First-principles data

We ran GGA-PBEsol on NbW2Mo (space group F-43m) and found that its density of states within about 0.4 eV of the Fermi energy is 0.480 states/eV per atom.